Calculations on TiTaCo₂AlNi₃ (Pmm2) with BEEF-vdW (remark: doubtful: it includes the strain energy of another functional's geometry) yield a mixing enthalpy with respect to Pmm2 TiTaCo₂Al₄ and Pmm2 TiTaCo₂Ni₄ of -56.26 meV per atom.